Calculated properties

SiH2I adsorbed on Ru/Si-terminated CsCl-type RuSi(110) precovered with 6.2 CO per nm², 0.97 nm² cell by RPBE//rev-vdW-DF2 (remark: the same calculation in rev-vdW-DF2 missed its lab check on clean surfaces) => ΔEf (vs. SiH₄(g), HI(g), H₂(g)) -0.72 eV, change in E_ads with respect to the pristine surface (positive = less strongly bound) 0.70 eV
L10 titanium monoaluminide, J ∥ [1-10] on (111), single crystal, Fuchs-Sondheimer-type diffuse surfaces with p = 0 by r2SCAN + a Boltzmann size-effect model (remark: not checked against measurements; its bulk resistivity comes from a calculation that missed its lab check) => film resistivity ρ at t = 5 nm, T = 295 K 22.6 μΩ·cm, film resistivity ρ at t = 10 nm, T = 295 K 18.4 μΩ·cm, film resistivity ρ at t = 20 nm, T = 295 K 16.2 μΩ·cm
Si(001)-(2×1) slab with the remaining surface sites passivated by hydrogen, band of the antisymmetric Si-H stretch of SiH3 bonded to Ge (4 modes per cell) at the reacting site after the step Si2H6(g) → SiH3* + SiH3* (at neighbouring atoms of two dimers in one row (bare Ge and bare Ge)), simulation cell of 2.4 nm² by GGA-PBEsol (remark: not checked against measurements; the product may have lower forms; rough, from few k-points) => IR intensity per cell summed over both in-plane directions 360 km/mol
aqueous oxidation of the Si-Si bond of Si(AsH2)(SiH3)(OH)-SiH3 (a cluster model of silicon with arsenic) by peracetic acid, 3 extra explicit H2O, [etchant] = 1 M, multistep oxidation pathway by ωB97M-V/SMD//B3LYP-D4 (remark: this method missed its lab check; the change with temperature is unreliable) => activation free energy at 80 °C (largest rise from the reactants or any earlier minimum) 98.4 kJ/mol, log₁₀(k_TST/s⁻¹) per bond (80 °C, [etchant] = 1 M) -1.7